DFT results

rhombohedral Ca2SbS [No. 166] | r2SCAN+rVV10 | imaginary part of the dielectric constant due to interband transitions at 0.5 eV 0.00 | imaginary part of the dielectric constant due to interband transitions at 0.75 eV 1.4 | imaginary part of the dielectric constant due to interband transitions at 1 eV 7.7 | imaginary part of the dielectric constant due to interband transitions at 1.25 eV 8.7 | imaginary part of the dielectric constant due to interband transitions at 1.5 eV 4.9 | imaginary part of the dielectric constant due to interband transitions at 2 eV 1.3
Rh2TaSi [Cmcm] | r²SCAN | imaginary part of the dielectric constant due to interband transitions at 0.5 eV 15 | imaginary part of the dielectric constant due to interband transitions at 0.75 eV 22 | imaginary part of the dielectric constant due to interband transitions at 1 eV 28 | imaginary part of the dielectric constant due to interband transitions at 1.25 eV 26 | imaginary part of the dielectric constant due to interband transitions at 1.5 eV 31 | imaginary part of the dielectric constant due to interband transitions at 2 eV 31